Computed values

Formula; Space group; Theory; Result
Sr3Al4Si2; C2/m; DFT-r2SCAN; "plasma frequency 2.80 eV; rms Fermi velocity 4.93 ×10⁵ m/s; resistivity times mean free path 32.4 ×10⁻¹⁶ Ω m²; lowest plasma frequency 2.36 eV; highest plasma frequency 3.20 eV; resistivity times mean free path along best axis 24.4 ×10⁻¹⁶ Ω m²"
HfNb5C4; C2/m; DFT-r2SCAN; "absorption of a small sphere in water (400 to 700 nm) 13 μm²/μm³; absorption of a small sphere in water (700 to 1350 nm) 4.6 μm²/μm³"
InGa2; Cmmm; DFT-r2SCAN; resistivity times mean free path along worst axis 8.67 ×10⁻¹⁶ Ω m²
Y2UPu3N6; C2/m; DFT-r2SCAN; "energy above hull 0.0 meV/atom; cohesive energy 6.08 eV/atom; density 11.36 g/cm³; formation energy with spin-orbit coupling -1.749 eV/atom"